SiH2(NHtBu)2 adsorbed on bare Mo(110) (coverage 0.65 per nm², reacted: split into SiC8H21N2 (on Mo) and H (on Mo), 1 Si-H bond opened) was studied in vdW-DF2 (remark: the same calculation in r2SCAN+rVV10 missed its lab check; other products may be lower), where its reactive adsorption energy from the gas (negative if exothermic) equals -2.16 eV.

Within ωB97M-V//r2SCAN+rVV10, GaEt3 adsorbed on dried amorphous SiO2, with strained, exposed Si and 1.4 free OH per nm² (coverage 0.69 per nm², reacted: split into GaC4H10 (on O) and C2H5 (on Si), 1 Ga-C bond opened) (remark: the same calculation in r2SCAN+rVV10 missed its lab check; one small patch, and a learned potential made the glass; the surface is metastable, as it has a lower form; other products may be lower) is found to have a reactive adsorption energy from the gas (negative if exothermic) of -3.42 eV.

AsH3 adsorbed on clean Si(100)-(2×2), primitive cell, buckled dimers (coverage 0.85 per nm², reacted: split into AsH2 (on Si) and H (on Si), 1 As-H bond opened) was studied in rev-vdW-DF2//r2SCAN+rVV10 (remark: the same calculation in r2SCAN+rVV10 missed its lab check; other products may be lower), where its reactive adsorption energy from the gas (negative if exothermic) equals -2.02 eV.

SiCl4 adsorbed on bare bixbyite In2O3(111) (coverage 0.56 per nm², reacted: split into SiCl3 (on O) and Cl (on In), 1 Si-Cl bond opened) was studied in HSE06-D3//r2SCAN+rVV10 (remark: not checked against measurements; other products may be lower), where its reactive adsorption energy from the gas (negative if exothermic) equals -3.43 eV.

Within ωB97M-V//r2SCAN+rVV10, InMe3 adsorbed on amorphous Al2O3 with 7.2 OH per nm² (coverage 0.90 per nm², reacted: split into InC2H6 (on O) and CH3 (on Al), 1 In-C bond opened) (remark: not checked against measurements; one small patch, and a learned potential made the glass; the surface is metastable, as it has a lower form; other products may be lower) is found to have a reactive adsorption energy from the gas (negative if exothermic) of -1.39 eV.

Within rev-vdW-DF2, Ir(111) with adsorbed SiH2Cl2 and no other surface species or termination layer (coverage 0.98 per nm², reacted: split into SiCl2 (on Ir) and 2 × H (on Ir), 2 Si-H bonds opened) (remark: the same calculation in r2SCAN+rVV10 missed its lab check) is found to have a reactive adsorption energy from the gas (negative if exothermic) of -2.76 eV.

Within r2SCAN+rVV10, SiH2Cl2 adsorbed on chlorinated rutile TiO2(110) with 2.6 terminal and 2.6 bridging Cl per nm² (coverage 0.87 per nm², reacted: split into SiHCl2 (on O) and H (on Cl), 1 Si-H bond opened) (remark: not checked against measurements; depends on the slab's thickness; other products may be lower) is found to have a reactive adsorption energy from the gas (negative if exothermic) of -0.81 eV.

Within rev-vdW-DF2, Hf(NEtMe)4 adsorbed on TiN(111), with a full layer of O in the places of the next N, and H on one O in three (coverage 0.62 per nm², reacted: HfC12H35N4 (with H3 from the surface, on O)) (remark: not checked against measurements; an idealized termination; other products may be lower) is found to have a reactive adsorption energy from the gas (negative if exothermic) of -2.71 eV.

Within rev-vdW-DF2//r2SCAN+rVV10, O3 on the 2×1 Ge(100) surface, each dimer half OH- and half H-terminated, with the OH ends all on one side of the row (coverage 0.78 per nm², reacted: split into O (on Ge) and O2 (on Ge), 1 O-O bond opened) (remark: not checked against measurements; other products may be lower) is found to have a reactive adsorption energy from the gas (negative if exothermic) of -5.23 eV.

Within rev-vdW-DF2, Sn(NMe2)4 adsorbed on bare cubic TaN(100), distorted (coverage 0.65 per nm², reacted: split into SnC6H18N3 (on Ta) and C2H6N (on Ta), 1 Sn-N bond opened) (remark: the same calculation in r2SCAN+rVV10 missed its lab check; the thin slab distorts; the surface is metastable, as it has a lower form; other products may be lower) is found to have a reactive adsorption energy from the gas (negative if exothermic) of -5.75 eV.

MeSH adsorbed on bare RuAl(110) (coverage 1.00 per nm², reacted: split into CH3S (on Ru) and H (on Ru), 1 S-H bond opened) was studied in rev-vdW-DF2 (remark: the same calculation in r2SCAN+rVV10 missed its lab check; other products may be lower), where its reactive adsorption energy from the gas (negative if exothermic) equals -2.77 eV.

Ni(111) with adsorbed H2S and no other surface species or termination layer (coverage 1.20 per nm², reacted: split into S (on Ni) and 2 × H (on Ni), 2 S-H bonds opened) was studied in RPBE (remark: the same calculation in r2SCAN+rVV10 missed its lab check; other products may be lower), where its reactive adsorption energy from the gas (negative if exothermic) equals -2.25 eV.

Within vdW-DF2, MeSH adsorbed on bare Co(0001) (coverage 1.19 per nm², reacted: split into CH3S (on Co) and H (on Co), 1 S-H bond opened) (remark: the same calculation in r2SCAN+rVV10 missed its lab check; other products may be lower) is found to have a reactive adsorption energy from the gas (negative if exothermic) of -1.25 eV.

Within RPBE-D3//r2SCAN+rVV10, HCl adsorbed on zinc-blende ZnS(110), with one H2S for each top Zn, a third of them split into SH and H (coverage 0.82 per nm², reacted: split into Cl (on Zn) and H (on S), 1 Cl-H bond opened) (remark: not checked against measurements; the surface is metastable, as it has a lower form; other products may be lower) is found to have a reactive adsorption energy from the gas (negative if exothermic) of -0.46 eV.

SiMe2Cl2 adsorbed on bare NiAl(110) (coverage 1.08 per nm², reacted: split into SiC2H6Cl (on Al and Ni) and Cl (on Al and Ni), 1 Si-Cl bond opened) was studied in vdW-DF2 (remark: the same calculation in r2SCAN+rVV10 missed its lab check; other products may be lower), where its reactive adsorption energy from the gas (negative if exothermic) equals -0.47 eV.

BCl3 adsorbed on bare wurtzite ZnO(10-10) (coverage 0.75 per nm², reacted: split into BCl2 (on O and Zn) and Cl (on Zn), 1 B-Cl bond opened) was studied in r2SCAN+rVV10 (remark: not checked against measurements; other products may be lower), where its reactive adsorption energy from the gas (negative if exothermic) equals -2.99 eV.